Computed values

Co3 Ga3 Mn3 Nb1 Ta2 in Imm2, No. 44
functional: hybrid DFT (HSE06)
formation energy referenced to the F-43m phases of TaMnCoGa and NbMnCoGa: -0.099 meV atom⁻¹